Simulation summary

## monoclinic Hf2Ni2Zn3 [C2/m], (100)-oriented surface, 8.2 Å film
PET-OMat-S (machine-learned potential) results
surface energy γ: 1.80 J m-2